DFT results

r2SCAN+rVV10 run on tetragonal K₂CdBr₂F₂ [I4/mmm, #139] finished: shortest Cd–F distance = 2.26 Å, shortest Cd–Br distance = 2.67 Å, shortest K–F distance = 2.94 Å
r2SCAN run on Ti4In3 [P63/m] finished: shortest Ti–In distance = 2.82 Å
r2SCAN+rVV10 run on orthorhombic CsGdCdSe₃ [Cmcm, #63] finished: shortest Cd–Se distance = 2.60 Å, shortest Gd–Se distance = 2.92 Å, shortest Cs–Se distance = 3.60 Å
r2SCAN run on orthorhombic LaCu₃Al₂ [Cmmm, #65] finished: Cu–Cu nearest-neighbor distance = 2.55 Å, shortest Cu–Al distance = 2.61 Å, shortest La–Cu distance = 3.04 Å
r2SCAN run on Mg2CrPt9 [P4/mmm] finished: shortest Cr–Pt distance = 2.74 Å, Pt–Pt nearest-neighbor distance = 2.74 Å, shortest Mg–Pt distance = 2.76 Å
r2SCAN+rVV10 run on monoclinic IrH₂Br₆ [C2/c, #15] finished: shortest H–Br distance = 1.45 Å, shortest Ir–Br distance = 2.42 Å
r2SCAN+rVV10 run on YMgInTe3 [Cmcm] finished: shortest Mg–Te distance = 2.74 Å, shortest Y–Te distance = 3.10 Å, shortest In–Te distance = 3.45 Å
r2SCAN run on monoclinic Pr₂Te₄O₁₁ [C2/c, #15] finished: shortest Te–O distance = 1.84 Å, shortest Pr–O distance = 2.40 Å
r2SCAN run on trigonal CsAgTiF₆ [P312, #149] finished: shortest Ti–F distance = 1.88 Å, shortest Ag–F distance = 2.45 Å, shortest Cs–F distance = 3.01 Å
r2SCAN run on AuSn [P21/m] finished: shortest Au–Sn distance = 2.81 Å
r2SCAN run on orthorhombic La₁₂Ni₅Ga [Immm, #71] finished: Ni–Ni nearest-neighbor distance = 2.69 Å, shortest La–Ni distance = 2.77 Å, shortest La–Ga distance = 3.47 Å
r2SCAN run on monoclinic AgAuSe₄ [P2/c, #13] finished: Se–Se nearest-neighbor distance = 2.38 Å, shortest Au–Se distance = 2.51 Å, shortest Ag–Se distance = 2.63 Å
r2SCAN run on tetragonal Co₄NiAl₅ [P4/mmm, #123] finished: shortest Co–Al distance = 2.44 Å, shortest Ni–Al distance = 2.48 Å
r2SCAN run on monoclinic Mg₂Ag₅Au₅ [C2/m, #12] finished: shortest Mg–Au distance = 2.81 Å, shortest Mg–Ag distance = 2.83 Å, Ag–Ag nearest-neighbor distance = 2.87 Å, shortest Ag–Au distance = 2.87 Å
r2SCAN run on tetragonal Zr₂OsPdSb₂ [I4̄2d, #122] finished: shortest Os–Sb distance = 2.72 Å, shortest Zr–Os distance = 2.74 Å, shortest Zr–Pd distance = 2.76 Å
r2SCAN run on trigonal TlNpNbO₆ [P3̄1c, #163] finished: shortest Nb–O distance = 2.00 Å, shortest Np–O distance = 2.06 Å, shortest Tl–O distance = 2.86 Å
r2SCAN+rVV10 run on triclinic Sr₃SnN [P1̄, #2] finished: shortest Sr–N distance = 2.44 Å, Sn–Sn nearest-neighbor distance = 2.95 Å
r2SCAN+rVV10 run on monoclinic NiPtS₄ [C2/m, #12] finished: shortest Ni–S distance = 2.26 Å, shortest Pt–S distance = 2.37 Å
r2SCAN run on orthorhombic BaCoPuS₃ [Cmcm, #63] finished: shortest Co–S distance = 2.36 Å, shortest Pu–S distance = 2.75 Å, shortest Ba–S distance = 3.19 Å
r2SCAN+rVV10 run on triclinic C₁₃H₁₆ClN₃O₂S [P1̄, #2] finished: shortest H–O distance = 0.97 Å, shortest H–N distance = 1.02 Å, shortest C–H distance = 1.08 Å, shortest C–O distance = 1.24 Å, shortest C–N distance = 1.33 Å, C–C nearest-neighbor distance = 1.35 Å
r2SCAN run on hexagonal CaMgSn [P6̄2m, #189] finished: shortest Mg–Sn distance = 2.94 Å, shortest Ca–Sn distance = 3.28 Å
r2SCAN run on rhombohedral CsK(ClO₄)₂ [R3̄m, #166] finished: shortest Cl–O distance = 1.45 Å, shortest K–O distance = 2.76 Å, shortest Cs–O distance = 3.32 Å
r2SCAN run on tetragonal Y₃VPd₁₂ [P4/mmm, #123] finished: Pd–Pd nearest-neighbor distance = 2.72 Å, shortest V–Pd distance = 2.72 Å, shortest Y–Pd distance = 2.86 Å
r2SCAN run on tetragonal Sr₂Ag₂TeSF₂ [P4mm, #99] finished: shortest Sr–F distance = 2.48 Å, shortest Ag–S distance = 2.71 Å, shortest Ag–Te distance = 2.89 Å